eitelite Na$_{2}$MgC$_{2}$O$_{6}$, B incorporated on the C sublattice (B$_\text{C}$), 1 in 8 by r²SCAN -> lattice constant a 4.940 Å, lattice constant c 16.19 Å, mean distance from the doped site to its 3 nearest neighbours 1.355 Å, change in volume per atom 0.781 %